MgMnSn [Pnma, #62] | r²SCAN | shear modulus: 28 GPa | Young's modulus: 73 GPa
Zn2SiO4 [Pnma] | r2SCAN, of the electrons alone, at long wavelengths | birefringence: 0.045 | refractive index: 1.843; vs expt.: Zn2SiO4 (willemite, R-3): size of the birefringence 0.03 (at 589 nm), refractive index 1.69 (at 589 nm, single value listed)
Ge4NdO12Sr3 [P4/mmm, #123] | r2SCAN+rVV10 | density: 6.51 g/cm³ | energy above competing phases: 80 meV/atom
LiGaGe2Si5As2 [P21/m] | r2SCAN+rVV10 | lattice thermal conductivity along a at 300 K by the Boltzmann equation in r2SCAN: 4.31 W/(m K) | lattice thermal conductivity along b at 300 K by the Boltzmann equation in r2SCAN: 5.17 W/(m K) | lattice thermal conductivity along c at 300 K by the Boltzmann equation in r2SCAN: 0.82 W/(m K) | free path beyond which half of the heat is carried at 300 K by the Boltzmann equation in r2SCAN: 16.4 nm | mean lattice thermal conductivity with one isotope of each element at 300 K by the Boltzmann equation in r2SCAN: 3.53 W/(m K) | share of the heat-carrying phonons' scattering that is by four-phonon collisions at 300 K by the Boltzmann equation in r2SCAN: 27.0 %
InGaPb2 [P4/nmm] | r²SCAN | formation energy: 0.06 eV/atom
CuFeSSe [Pmm2, #25] | r²SCAN | bulk modulus: 77 GPa
AlBiTeZn [P3m1, #156] | G₀W₀@r2SCAN (with r2SCAN's spin-orbit coupling added) | calculated least direct gap by G0W0 with spin-orbit coupling: 0.66 eV | calculated excess of the least direct gap over the band gap by G0W0 with spin-orbit coupling: 0.00 eV
Al6La5NdO18 [P321, #150] | r²SCAN | shear modulus: 115 GPa | Young's modulus: 291 GPa
ordered Sc0.25Al0.75N [Amm2, #38] | r²SCAN | calculated band gap: 3.37 eV
ordered InGe1.5Si0.5S [P3m1, #156] | r2SCAN+rVV10 | calculated least direct gap: 0.73 eV
BeNbSi [P63/mmc, #194], spin-orbit: if heavy | isotropic Eliashberg theory in r2SCAN | superconducting temperature by isotropic Eliashberg theory: 0.4 K
Pd8Te [I4/mmm, #139] | r²SCAN | volume: 15.6 Å³/atom
ScMo2C2H [P-3m1, #164], spin-orbit: if heavy | anisotropic Eliashberg theory in r2SCAN | superconducting temperature by anisotropic Eliashberg theory in r2SCAN, with any correction for spin-orbit coupling: 12.5 K
B6OsReRu [P-3m1, #164], (10-11) surface | r²SCAN | surface energy: 2.91 J/m2
CaPb3Te4 [Pm-3m, #221] | r2SCAN, of the electrons alone, at long wavelengths | birefringence: 0.000 | refractive index: 4.240
CuGa2Sb5Ti10 [Cm, #8], (0 1 0) surface | r2SCAN+rVV10 | work function: 4.44 eV
AlRe2 [I4/mmm, #139] | r²SCAN | formation energy: -0.31 eV/atom
Na2S5SiZn2 [P21, #4] | r²SCAN | static dielectric constant: 8.0
B2CrO6Zn [R-3, #148], temperature: 300 | Boltzmann equation in the hybrid HSE06 | mean width of the phonons, as a share of their frequency, at 300 K by the Boltzmann equation in HSE06: 1.74 % | share of the lattice thermal conductivity that is tunnelling between modes at 300 K by the Boltzmann equation in HSE06: 5.93 %
Be2Fe2RuSi3 [P4/mmm, #123], (1 1 1) surface, no spin | r²SCAN | surface energy: 2.11 J/m2
Li4YZnP3 [R3m] | r2SCAN+rVV10 | formation energy: -0.96 eV/atom
AsHgLiS4 [I-4, #82], (1 0 0) surface | r2SCAN+rVV10 | ionization energy: 6.04 eV
zircon-type tantalum borate, temperature: 300 | r²SCAN | lattice thermal conductivity along c at 300 K by the Boltzmann equation in r2SCAN: 51.99 W/(m K) | ratio of the lattice thermal conductivity to the linear expansion at 300 K in r2SCAN: 15.04 MW/m
orthorhombic MgGeN2 [Pna21] | r²SCAN | formation energy: -0.73 eV/atom